1. Pt-Al compound Pt$_{2}$Al (space group Pnma), (100) facet, d$_{slab}$ = 10.8 Å: DFT-r2SCAN surface energy γ 1.99 J m⁻²
2. Hf$_{2}$Ti$_{6}$C$_{5}$ (hafnium titanium carbide) (space group Cm), vanadium substituting for hafnium (4-fold site), substitution level 1/4: DFT-PBEsol near-Fermi-level density of states (DOS, window half-width ≈ 0.4 eV) 0.480 states/eV per atom
3. Co-Ni compound Co$_{4}$Ni (space group C2/m): PBEsol+SOC near-Fermi-level density of states (DOS, window half-width ≈ 0.2 eV) 1.109 states/eV per atom, maximum site-projected spin moment 1.605 Bohr magnetons, largest magnitude of the atomic orbital moment μ$_{L}$ 0.069 Bohr magnetons
4. Zn$_{2}$GeO$_{4}$ (space group R$\bar{3}$), aluminum substituting for zinc (Al$_{Zn}$) (site 1 of 2), substitution level 1/12: DFT-r2SCAN (remark: doubtful) ΔE$_{sub}$ -2.34 eV
5. LaPtAuSi$_{2}$ (lanthanum platinum gold silicide), (100)-oriented film, roughly 11 angstroms thick, using the ordered phase's crystallographic axes, outermost gold atoms replaced by palladium: DFT-r2SCAN near-Fermi-level density of states (DOS, window half-width ≈ 0.2 eV) 0.485 states/eV per atom
6. MgSn$_{3}$O$_{4}$ (magnesium tin oxide) (space group C2/m): MVS (remark: doubtful) CBM effective mass 0.77 m_e
7. SrB$_{2}$S$_{4}$ (space group Cc), bismuth substituting for sulfur (Bi$_{S}$) (site 2 of 4), substitution level 1/24: DFT-r2SCAN total magnetic moment per cell 1 Bohr magnetons
8. Ti-Ta-Rh compound Ti$_{2}$TaRh$_{3}$ (space group P4/mmm), (110) facet, d$_{slab}$ = 8.2 Å: BEEF-vdW near-Fermi-level density of states (DOS, window half-width ≈ 0.2 eV) 1.037 states/eV per atom
9. Sn$_{4}$S$_{3}$Se$_{3}$Te$_{2}$ (space group Pm): DFT (LDA) near-Fermi-level density of states (DOS, window half-width ≈ 0.4 eV) 0.232 states/eV per atom
10. HgSe (mercury selenide) (space group Pmmn), (001) facet, d$_{slab}$ = 19.2 Å: GAM work function 4.50 eV
11. Pb$_{8}$S$_{7}$Se (space group Cmmm), neutral lead on the sulfur site (Pb$_{S}$) (site 1 of 3), 32-atom host supercell, chemical potentials taken from the elemental phases: DFT-r2SCAN (remark: doubtful: it includes the strain energy of another functional's geometry) formation enthalpy 3.44 eV
12. Ba-Sr-In compound Ba$_{2}$SrIn (space group I$\bar{4}$), (110) facet, d$_{slab}$ = 10.0 Å: rev-vdW-DF2 work function 2.29 eV
13. Ti-Pt-Au compound TiPtAu (space group I4mm), (110) facet, d$_{slab}$ = 4.7 Å: DFT-HSE06 (remark: doubtful: it includes the strain energy of another functional's geometry) surface energy γ 1.53 J m⁻²
14. NbPtS2Se2 (space group Pm): TASK near-Fermi-level density of states (DOS, window half-width ≈ 0.2 eV) 0.492 states/eV per atom
15. Ba3NiN2O (space group P4/mmm), neutral Ba interstitial, 28-atom cell: r²SCAN+rVV10 total magnetic moment per cell 6 Bohr magnetons, maximum site-projected spin moment 1.028 Bohr magnetons
16. Mg$_{2}$Zn$_{2}$S$_{3}$Se (space group R3m), cadmium substituting for zinc (Cd$_{Zn}$) (next to 4 S), substitution level 1/8: DFT-PBEsol ΔE$_{sub}$ 0.30 eV
17. Bi$_{5}$Sb$_{7}$ (bismuth antimonide) (space group Cm), (010) facet, d$_{slab}$ = 19.9 Å: DFT-r2SCAN electron affinity 4.19 eV
18. Sc-Ru-Ag compound Sc$_{3}$RuAg$_{2}$, (110)-oriented film, roughly 9 angstroms thick, using the ordered phase's crystallographic axes, outermost silver atoms replaced by cadmium: DFT-PBEsol calculated band gap 0.00 eV
19. ZnReF$_{6}$ (zinc rhenium fluoride) (space group R$\bar{3}$), (11$\bar{2}$0) facet, d$_{slab}$ = 5.2 Å: DFT-r2SCAN surface energy γ 0.82 J m⁻²
20. Pt-Cu compound Pt$_{4}$Cu$_{5}$ (space group I4/mmm): PET-OMat-S (machine-learned potential) heat of formation -0.12 eV per atom
21. zinc blende InAs (space group F$\bar{4}$3m), platinum substituting for indium (Pt$_{In}$), substitution level 1/16: r²SCAN+D3(BJ) (remark: doubtful: the moment doesn't fit the electron count, so bands are partly filled on this k-mesh) calculated energy gap between occupied and unoccupied states 0.000 eV
22. Al2O3 (space group Pbcn), Te substituting for Al, 6.25% Te: DFT-HSE06 cell parameter a 7.073 Å, length of lattice vector b 4.887 Å, length of lattice vector c 5.010 Å, average of the 6 shortest interatomic distances from the doping site 2.230 Å, change in cell volume per atom 4.647 %
23. PoHgSe$_{2}$ (space group C2/m), two-dimensional structure, 3L: HSE06+D3 calculated minimum direct energy gap 1.250 eV
24. Au-In compound Au$_{5}$In (space group R32), aluminum substituting for indium (Al$_{In}$), substitution level 1/4: DFT-r2SCAN (remark: doubtful) near-Fermi-level density of states (DOS, window half-width ≈ 0.4 eV) 0.310 states/eV per atom
25. Ta-Co-Ni compound TaCo$_{2}$Ni (space group P4/mmm), neutral tantalum on the nickel site (Ta$_{Ni}$), 32 atoms per supercell: BEEF-vdW near-Fermi-level density of states (DOS, window half-width ≈ 0.4 eV) 0.802 states/eV per atom, near-E$_{F}$ spin polarization -7.26 %, total magnetic moment per cell 2.309 Bohr magnetons, maximum site-projected spin moment 0.175 Bohr magnetons
26. Ti-Al compound TiAl$_{6}$ (space group C2/m), neutral missing titanium atom (V$_{Ti}$), 56-atom host supercell, Ti-rich regime: DFT-HSE06 (remark: doubtful: it includes the strain energy of another functional's geometry) formation enthalpy 1.87 eV
27. CdGeN2 (space group I-42d), Ag substituting for Cd, 10% Ag: DFT-r2SCAN total magnetic moment per cell 1 Bohr magnetons, maximum site-projected spin moment 0.273 Bohr magnetons
28. post-perovskite MgGeO$_{3}$ (space group Cmcm), iron substituting for germanium (Fe$_{Ge}$), doped with 25% iron: DFT (LDA) calculated energy gap between occupied and unoccupied states 0.048 eV
29. MnWIr6 (space group P-6m2): vdW-DF2 (remark: not the ground state) V/N 15.6 A^3/atom
30. AgInSe$_{2}$O$_{8}$ (space group C2/m), nitrogen substituting for oxygen (N$_{O}$) (site 2 of 3), substitution level 1/32: DFT-HSE06 cell parameter a 8.650 Å, length of lattice vector b 5.598 Å, length of lattice vector c 7.794 Å, avg. dopant–NN distance 1.701 Å, change in cell volume per atom 0.543 %
31. PbSn$_{4}$S$_{5}$ (lead tin sulfide) (space group I4), (100) facet, d$_{slab}$ = 13.7 Å: DFT-HSE06 valence band maximum below the vacuum level 4.53 eV
32. Ni2CuIn (space group I-4m2): PET-OMat-S (machine-learned potential) (remark: without LO-TO splitting) highest-frequency Γ mode without LO–TO splitting 233 cm-1